Computed values

(001) RuSeTe surface in P213, film thickness 9.2 Å
functional: PBEsol
surface energy per unit area: 1.10 J m-2

BaInAuGe2 in I4mm, neutral Ge vacancy, 25-atom cell
functional: HSE06
near-Fermi-level density of states (DOS, window half-width ≈ 0.4 eV): 0.355 states/eV per atom

MgLaY, (100)-oriented film, roughly 8 Å in thickness, outermost Mg sites occupied by In
functional: rVV10
near-Fermi-level density of states (DOS, window half-width ≈ 0.2 eV): 1.795 states/eV per atom

(10-10) Y3Pt2AgIn3 surface in P-62m, film thickness 13.3 Å
functional: TM
vacuum work function: 3.53 eV

Os2PO5 in I41/amd
functional: MACE-MPA-0 (machine-learned potential)
ΔH_f: -1.05 eV/atom

ScV2 in I4/mmm, (110) surface, 4.5 Å film
functional: HSE06
remark: doubtful: it includes the strain energy of another functional's geometry
surface energy per unit area: 1.93 J m-2

Pt2Se3Te in C2/m, sheet, 1 layer
functional: mTASK
ionization potential (IP): 5.17 eV

Pu3Ga in Pm-3m
functional: HSE06
remark: not the ground state
net magnetization: 4.36 μB/atom

Pt3Ag5 in P4/mmm, Cd_Ag center (site 2 of 3), 1/20 substitution
functional: MACE-MPA-0 (machine-learned potential)
energy of substitution: -0.51 eV

La8Al2Sb2SeS3 in C2/m
functional: r²SCAN
ΔH_f: -1.58 eV/atom

(110) Ir3PtGa4 surface in P4/mmm, film thickness 6.2 Å
functional: HSE06
remark: doubtful: it includes the strain energy of another functional's geometry
surface energy per unit area: 1.77 J m-2

CaPd2Ag4 in I4/mmm, neutral Pd-on-Ag antisite, 28-atom cell
functional: PBEsol
near-Fermi-level density of states (DOS, window half-width ≈ 0.4 eV): 0.367 states/eV per atom

SnGeS2SeTe in P1
functional: r2SCAN+D3(BJ)
ρ: 5.105 g/cm^3
mean distance to the closest neighbouring atom: 2.501 angstrom
lattice parameter along the a axis: 7.110 angstrom
lattice constant b: 7.211 angstrom
length of lattice vector c: 7.544 angstrom
average distance from Ge to its 6 nearest neighbors: 2.660 angstrom

OsHCl6 in C2/m, Tc substituting for Os, 1 in 4
functional: r2SCAN+rVV10
calculated maximum gap around the Fermi energy: 0.691 eV
calculated energy gap between occupied and unoccupied states: 0.179 eV

(11-20) VW2CN2 surface in P-6m2, film thickness 4.3 Å
functional: HSE06
near-Fermi-level density of states (DOS, window half-width ≈ 0.2 eV): 0.523 states/eV per atom

Cu3Sn in P63/mmc, Ca substituting for Sn, 1 in 6
functional: r²SCAN
lattice parameter along the a axis: 5.622 angstrom
length of lattice vector c: 4.226 angstrom
⟨d⟩ from the doped site to its 12 NNs: 2.905 angstrom
relative change in volume per atom: 3.003 %